Calculated properties

1. Ni5Ir4Si4 [#87], Ir-193 Moessbauer spectrometry: r²SCAN Ir Mössbauer ΔE_Q -1.44 mm/s, principal EFG component V_zz at the Ir site -8.56 ×10²¹ V/m², η_Q(Ir) 0.77
2. NiAs-type IrSn, Ir-193 Moessbauer spectrometry: r²SCAN Ir Mössbauer ΔE_Q -5.21 mm/s, principal EFG component V_zz at the Ir site -33.8 ×10²¹ V/m², η_Q(Ir) 0.00
3. Ba2PdAuAl4 [Amm2], 197Au Mössbauer spectrum: r²SCAN Au Mössbauer ΔE_Q 2.27 mm/s, principal EFG component V_zz at the Au site 20.4 ×10²¹ V/m², η_Q(Au) 0.56
4. GdIr3B2 [P6/mmm], 193Ir Mössbauer spectrum: r²SCAN Ir Mössbauer ΔE_Q 0.90 mm/s, principal EFG component V_zz at the Ir site 5.76 ×10²¹ V/m², η_Q(Ir) 0.23
5. PtCuAgAu [#99], Au-197 Moessbauer spectrometry: r²SCAN Au Mössbauer ΔE_Q 0.72 mm/s, principal EFG component V_zz at the Au site 6.81 ×10²¹ V/m², η_Q(Au) 0.00
6. Au2RuF8 [#2], Au-197 Moessbauer spectrometry: r2SCAN+rVV10 Au Mössbauer ΔE_Q -1.16 mm/s, principal EFG component V_zz at the Au site -10.4 ×10²¹ V/m², η_Q(Au) 0.54
7. Y2IrPd [P4/mmm], 193Ir Mössbauer spectrum: r²SCAN Ir Mössbauer ΔE_Q -0.62 mm/s, principal EFG component V_zz at the Ir site -4.00 ×10²¹ V/m², η_Q(Ir) 0.00
8. RhIrCu [#186], Ir-193 Moessbauer spectrometry: r²SCAN Ir Mössbauer ΔE_Q 1.01 mm/s, principal EFG component V_zz at the Ir site 6.55 ×10²¹ V/m², η_Q(Ir) 0.00